Calculated properties

At the r2SCAN level, monoclinic Pd-Sn-Bi compound Pd$_8$Sn$_2$Bi [C2/m] shows an average interband ε₂ between 800 and 2500 nm of 33. At the r2SCAN level, rhombohedral calcium gallium arsenide CaGa$_2$As$_2$ [R$\bar{3}$m] shows an in-plane (ab) electron effective mass of 0.25 m₀ and an effective mass of electrons along the crystallographic c axis of 0.20 m₀. At the r2SCAN+rVV10 level, orthorhombic potassium copper antimonide K$_2$CuSb [Cmcm] shows a ∂E$_g$/∂p of -11.8 meV/GPa, a computed slope of E$_g$ versus the natural logarithm of volume of 0.25 eV, a computed volume deformation potential of the minimum direct band gap of 0.45 eV and a K of 20.9 GPa. At the r2SCAN shifted to the HSE06 gap level, rhombohedral silver osmium fluoride AgOsF$_6$ [R$\bar{3}$] shows an energy at which direct absorption first reaches 1 per micrometre of 3.07 eV, a computed energy difference ΔE (absorption onset minus band gap) of 0.12 eV, an energy at which direct absorption first reaches 10 per micrometre of 3.17 eV, a direct-transition absorption coefficient α(589 nm) of 0.00 per μm and a maximum theoretical PV efficiency for a 0.5-micrometer-thick absorber (direct absorption only) of 3.7 %.